Calculated properties

cesium magnesium silver sulfide CsMgAgS2 (Cmme, no. 67) by r2SCAN+D3(BJ) => εs 8.3
sellaite (magnesium fluoride) by r2SCAN+D4 => εs 5.1 [observed: static permittivity 5.5]
ordered Mg0.25Cd0.25Hg0.25Zn0.25Te (Pm, no. 6) by DFT-PBEsol (remark: doubtful) => εs 12.9
magnesium bismuth oxide MgBiO3 (R-3, no. 148) by r2SCAN+D4 => εs 21.5